Calculated properties

CeSi (space group Pnma, no. 62) by DFT-HSE06 => spin moment of Ce 1.15 μB